* Y2NiRuZn in Imm2, orthorhombic: DFT-r2SCAN average QTAIM atomic volume of Y 16.0 Å^3, average QTAIM atomic volume of Ni 19.6 Å^3, average QTAIM atomic volume of Ru 25.7 Å^3, average QTAIM atomic volume of Zn 18.2 Å^3